DFT results

HSE06-D3(BJ)//r2SCAN+rVV10 gives the reaction O-H* + SiMe2(nBu)(NMe2) → O-SiMe2(nBu)* + HNMe2 (SiMe2(nBu)(NMe2) = butyl(dimethylamino)dimethylsilane) on OH-terminated amorphous HfO2 (6.7 OH nm⁻²) (surface cell area 1.19 nm²) (remark: r2SCAN+rVV10 missed its lab check on barriers; crowded by its periodic images; one patch of a glass that a learned potential made) a transition-state energy relative to the adsorbed state of 1.21 eV.
RPBE//r2SCAN+rVV10 gives the reaction PH3(g) → PH2* + H* (dissociative adsorption) at the two atoms of one dimer (bare Ge and bare Ge) on clean Si0.75Ge0.25(001)-(2×1) surface of a layer commensurate with the silicon lattice (−1.0% in-plane strain) (2.36 nm² supercell) (remark: r2SCAN+rVV10 missed its lab check on barriers; one random arrangement of the alloy; the adsorbed state is at another site) a forward reaction barrier from the adsorbed state of 1.11 eV.
HSE06-D3(BJ)//r2SCAN+rVV10 with a CCSD(T) cluster correction predicts that the reaction GeH4(g) + Cl* → GeH3* + HCl(g) (exchange with a surface group; the two bonds swap partners) at a surface Si atom on Cl-terminated Si(111) (cell area 1.15 nm²) (remark: not checked against measurements) has a barrier height ΔE‡ referenced to the adsorbed reactant state of 3.44 eV, an E(TS) − E(separated reactants) of 3.28 eV, a reverse energy barrier from the product state before desorption of 3.01 eV and a maximum rise in energy from any state to a later one on the full reaction and desorption profile of 3.44 eV.
RPBE//r2SCAN+rVV10 gives the reaction Cl* + H* → HCl(g) (recombinative desorption) at the two atoms of one dimer (Ge-Cl and Ge-H) on otherwise clean Ge(001)-2×1 with its in-plane lattice constant strained by +1.5% (2.64 nm² supercell) (remark: r2SCAN+rVV10 missed its lab check on barriers) an activation barrier of 1.38 eV, an energy barrier of the reverse surface reaction, from adsorbed products of 0.04 eV and a maximum uphill energy along the full pathway through desorption, from any state to any later one of 1.38 eV.
HSE06-D3(BJ)//r2SCAN+rVV10 with a ωB97M-V cluster correction gives the reaction H* + H* → H2(g) (recombinative desorption) at the two atoms of one dimer (Ge-H and Ge-H) on H-terminated Si0.5Ge0.5(001)-(2×1), pseudomorphically strained to Si (−2.0%) (2.36 nm² supercell) (remark: r2SCAN+rVV10 missed its lab check on barriers; a higher saddle may lie on the way; one random arrangement of the alloy; other bonds change too; the surface rearranged as it relaxed) an activation barrier of 2.50 eV and an energy barrier of the reverse surface reaction, from adsorbed products of 1.07 eV.
rev-vdW-DF2//r2SCAN+rVV10 predicts that the reaction AlMe2(OiPr) → AlMe2* + OiPr* (AlMe2(OiPr) = isopropoxodimethylaluminium) on pristine TiN(100) (surface cell area 1.16 nm²) (remark: r2SCAN+rVV10 missed its lab check on barriers) has a transition-state energy relative to the adsorbed state of 1.98 eV and a transition-state energy referenced to the reactants at infinite separation of -0.46 eV.
rev-vdW-DF2//r2SCAN+rVV10 gives the reaction N-H* + SiMe3(NEt2) → N-SiMe3* + HNEt2 (SiMe3(NEt2) = (diethylamino)trimethylsilane) on amorphous Si3N4 with 4.3 NH2 and 4.3 NH per 100 Å² of surface (surface cell area 1.16 nm²) (remark: r2SCAN+rVV10 missed its lab check on barriers; its edge-sharing tetrahedra may be unusually reactive; one patch of a glass that a learned potential made; the slab has a lower form) a transition-state energy relative to the adsorbed state of 1.43 eV and a transition-state energy referenced to the reactants at infinite separation of 0.71 eV.
rev-vdW-DF2//r2SCAN+rVV10 predicts that the etch step *PtCl + *Cl → PtCl2(g) (the Pt is an adatom, and takes Cl from the terrace) on Cl-covered Pt(111) (0.9 Cl atoms per nm² on the terrace) (1.07 nm² supercell) (remark: not checked against measurements; its electronic state is in doubt; the saddle may be that of another motion) has an activation barrier of 0.19 eV and a transition-state energy relative to the adsorbed products of 0.11 eV.
optB88-vdW//r2SCAN+rVV10 gives the reaction O-H* + Ti(NMe2)4 → O-Ti(NMe2)3* + HNMe2 (Ti(NMe2)4 = tetrakis(dimethylamido)titanium) on amorphous Al2O3 with 7.2 OH per nm² (1.11 nm² cell) (remark: r2SCAN+rVV10 missed its lab check on barriers; one patch of a glass that a learned potential made; other bonds change too; the slab has a lower form) a transition-state energy relative to the adsorbed state of 0.39 eV and a transition-state energy referenced to the reactants at infinite separation of -1.34 eV.
ωB97M-V//r2SCAN+rVV10 predicts that the reaction OH* → O* + H* (decomposition of an adsorbed fragment; the group's H moves to a surface N atom that is three or more bonds from its site, and its O atom bonds to a surface Ga atom that is two bonds from its site) at two bonded surface atoms (Ga-OH and N-H) on otherwise clean GaN(10-10) surface (1.32 nm² supercell) (remark: r2SCAN+rVV10 missed its lab check on barriers) has an activation barrier of 1.60 eV and a ΔE‡_rev of 0.72 eV.
rev-vdW-DF2//r2SCAN+rVV10 predicts that the reaction [C2F3O2]* + HfCp(NMe2)3 → NMe2* + [C2F3O2]Hf(C5H5)(NMe2)2* (HfCp(NMe2)3 = (cyclopentadienyl)tris(dimethylamido)hafnium) at a full inhibitor layer of CF3COOH (bound by CF3COOH → C2O2F3* + ½ H2; 6.3 per nm²), less one molecule per cell, on bare Ru(0001) slab (surface cell area 1.57 nm²) (remark: not checked against measurements; from a constrained structure, not a true saddle; the adsorbed precursor is ionized, so this holds only at about one per cell) has a transition-state energy relative to the adsorbed state of 5.16 eV.
optB88-vdW//r2SCAN+rVV10 predicts that the reaction Hf(NMe2)4 → Hf(NMe2)3* + NMe2* (Hf(NMe2)4 = tetrakis(dimethylamido)hafnium) on amorphous InGaZnO4 with 6.9 OH per nm² (1.16 nm² cell) (remark: r2SCAN+rVV10 missed its lab check on barriers; a lower, reacted state exists; crowded by its periodic images; one patch of a glass that a learned potential made; the saddle may be that of another motion; the slab has a lower form) has a transition-state energy relative to the adsorbed state of 0.90 eV.
rev-vdW-DF2//r2SCAN+rVV10 gives the reaction O-H* + Ru(PhEt)(Et-chd) → O-Ru(Et-chd)(PhEt·H)* (Ru(PhEt)(Et-chd) = (1-ethyl-1,4-cyclohexadiene)(ethylbenzene)ruthenium) on OH-terminated amorphous Ta2O5 (4.7 OH nm⁻²) (surface cell area 1.27 nm²) (remark: r2SCAN+rVV10 missed its lab check on barriers; a lower path may exist; one patch of a glass that a learned potential made; the slab has a lower form) a transition-state energy relative to the adsorbed state of 1.09 eV and a transition-state energy referenced to the reactants at infinite separation of -0.17 eV.
optB88-vdW//r2SCAN+rVV10 predicts that the reaction iPrOH → C3H7O* + H* (by C-H scission; iPrOH = isopropanol) on bare W(110) (1.13 nm² cell) (remark: r2SCAN+rVV10 missed its lab check on barriers; a lower path may exist) has a transition-state energy relative to the adsorbed state of 0.77 eV and a transition-state energy referenced to the reactants at infinite separation of -0.32 eV.
rev-vdW-DF2 on r2SCAN+rVV10 geometries predicts that the reaction Si-O + HF → Si-F + H-O of one molecule with one Si-O bond in low-density amorphous SiO2 (bond with the minimum transition-state energy among those sampled) (remark: barely checked against measurements; the glass is a bond-switching model; probably about 0.2 eV too low, to judge by coupled cluster on molecules; the attacked bond doesn't fully break) has an E_act with respect to the molecule's most favorable state next to the bond of 0.70 eV.
HSE06-D3(BJ)//r2SCAN+rVV10 predicts that the reaction B2H6(g) → BH3* + BH3(g) (dissociative adsorption; one BH3 stays on the C atom) at the two atoms of one dimer (bare Si and bare C) on H/Si(001)-(2×1), H-covered everywhere but the reaction site (2.36 nm² supercell) (remark: r2SCAN+rVV10 missed its lab check on barriers; the saddle covers only part of the step) has a forward reaction barrier from the adsorbed state of 0.07 eV, an apparent barrier referenced to separated reactants of -0.26 eV and a maximum uphill energy along the full pathway through desorption, from any state to any later one of 0.64 eV.
rev-vdW-DF2//r2SCAN+rVV10 predicts that the etch step HCl(g) → Cl (on 1 Ga) + H (on 1 As) (HCl splitting its H-Cl bond, starting over Ga and As) on clean GaAs(110) (cell area 1.35 nm²) (remark: not checked against measurements; a barrierless path may exist; a lower path may exist) has a ΔE‡ relative to the adsorbed reactants of 0.39 eV, a ΔE‡ measured from the separated reactants of 0.12 eV, a backward activation energy Ea,b of 1.28 eV and an overall activation energy (maximum energy increase from any state to any subsequent state) of 0.39 eV.
HSE06-D3(BJ)//r2SCAN+rVV10 predicts that the reaction Si2H6(g) → SiH3* + SiH3* (dissociative adsorption) at the two atoms of one dimer (bare Si and bare Si) on Si(001)-(2×1) with H on the surrounding sites and one As atom in the nearest non-bonded equivalent top-layer site (no H on As, 2.36 nm² surface cell) (remark: r2SCAN+rVV10 missed its lab check on barriers) has a forward reaction barrier from the adsorbed state of 0.59 eV, an apparent barrier referenced to separated reactants of -0.07 eV, a ΔE‡_rev of 2.82 eV and an overall activation energy, largest rise from any state to a later one of 0.59 eV.
optB88-vdW//r2SCAN+rVV10 gives the reaction Mo(MeCp)(CO)2(NO) → O* + C8H7MoNO2* (Mo(MeCp)(CO)2(NO) = dicarbonyl(methylcyclopentadienyl)(nitrosyl)molybdenum) on bare C54-TiSi2(001) (1.57 nm² cell) (remark: r2SCAN+rVV10 missed its lab check on barriers; other bonds change too; the adsorbed molecule has a nearly broken bond; the slab has a lower form) a transition-state energy relative to the adsorbed state of 0.09 eV.
rev-vdW-DF2//r2SCAN+rVV10 gives the reaction C5H7N2* + H2 → IMe + H* at a full inhibitor layer of 1,3-dimethylimidazol-2-ylidene (bound by IMe → C5H7N2* + ½ H2; 2.6 per nm²) on bare Mo(110) slab (surface cell area 1.54 nm²) (remark: r2SCAN+rVV10 missed its lab check on layers' densities and losses; a lower path may exist; the saddle may be that of another motion) a transition-state energy relative to the adsorbed state of 0.76 eV, a transition-state energy referenced to the reactants at infinite separation of 0.67 eV and a largest barrier from a minimum on the path itself of 1.40 eV.
RPBE//r2SCAN+rVV10 predicts that the reaction SiHCl3(g) → SiHCl2* + Cl* (dissociative adsorption; SiHCl2 goes to the Si atom and Cl to the Sb atom) at the two atoms of one dimer (bare Si and bare Sb) on H/Si(001)-(2×1), H-covered everywhere but the reaction site (2.36 nm² supercell) (remark: r2SCAN+rVV10 missed its lab check on barriers; a lower path may exist; other bonds change too; the surface rearranged as it relaxed) has an activation barrier relative to the start of the reaction pathway of 1.06 eV, an apparent barrier referenced to separated reactants of 1.32 eV, a ΔE‡_rev of 0.66 eV and an overall activation energy, largest rise from any state to a later one of 1.32 eV.
r2SCAN+rVV10 predicts that the reaction MoO2Br2 → MoO2Br* + Br* (with one of the surface's OH pulled off it and onto the Mo) on Cu2O(100) with 5.6 bridging OH per nm² (a model of copper's native oxide) (1.43 nm² cell) (remark: this method missed its lab check on barriers; an electron probably moves on adsorption) has a transition-state energy relative to the adsorbed state of 0.45 eV.
rev-vdW-DF2//r2SCAN+rVV10 gives the reaction Ga (adatom) + Al (top layer) → Ga (top layer) + Al (adatom) (an adatom's exchange into the top layer) on clean AlAs(110) surface (1.36 nm² supercell) (remark: not checked against measurements) an activation barrier of 1.33 eV and a ΔE‡_rev of 0.64 eV.